DFT results

| formula | space group | case | functional | result |
|---|---|---|---|---|
| In3CrS6 | R3 | - | DFT-HSE06 | optical permittivity ε_opt 7.98; refractive index n 2.83; birefringence magnitude 0.009; R (below E_g) 0.228; electronic polarisability 34.9 Å³ per formula unit |
| MgB12C2 | C2/c | hole-type charge carriers | HSE06 + spin-orbit coupling | max. power factor/τ (T = 300 K) 19 ×10¹⁰ W/(m K² s); max. power factor/τ (T = 600 K) 51 ×10¹⁰ W/(m K² s); max. power factor/τ (T = 900 K) 72 ×10¹⁰ W/(m K² s) |
| Li2BaSiSe4 | I-42m | 300 K | r²SCAN+rVV10 | a-axis lattice thermal conductivity of a single 100 nm grain 2.2 W/(m·K); lattice thermal conductivity along the b axis within a single 100 nm grain 2.2 W/(m·K); c-axis lattice thermal conductivity of a single 100 nm grain 1.9 W/(m·K) |
| α-NaFeO2 | R-3m | at 300 K | r²SCAN+U | phononic part of the thermal conductivity 12 W/(m·K); phonon thermal conductivity of the isotopically pure crystal 12 W/(m·K); κ_lat (grain size 100 nm) 8.4 W/(m·K); lattice thermal diffusivity 3.7 mm²/s; volumetric heat capacity at constant volume 3.14 MJ/(m³ K); mode-heat-capacity-weighted average anharmonic linewidth as a percentage of frequency 2.4 |
| KAuO | I4/mmm | 300 K | DFT-r2SCAN | frequency ω at which the normalized cumulative κ_L of 100 nm grains reaches 50% 34 cm⁻¹; frequency ω at which the normalized cumulative κ_L of 100 nm grains reaches 90% 107 cm⁻¹ |
| LaAl4 | I4/mmm | - | DFT-r2SCAN | maximum phonon energy 48 meV |
| Ba2YGaS5 | P-1 | hole-type charge carriers | HSE06 + spin-orbit coupling | max. power factor/τ (T = 300 K) 5.0 ×10¹⁰ W/(m K² s); max. power factor/τ (T = 600 K) 11 ×10¹⁰ W/(m K² s); max. power factor/τ (T = 900 K) 15 ×10¹⁰ W/(m K² s) |
| Y2SiCl2 | P-3m1 | 300 K | r²SCAN+rVV10 | phononic part of the thermal conductivity 7.8 W/(m·K); phonon thermal conductivity of the isotopically pure crystal 8.0 W/(m·K); κ_lat (grain size 100 nm) 5.4 W/(m·K); lattice thermal diffusivity 5.3 mm²/s; volumetric heat capacity at constant volume 1.48 MJ/(m³ K); mode-heat-capacity-weighted average anharmonic linewidth as a percentage of frequency 0.95 |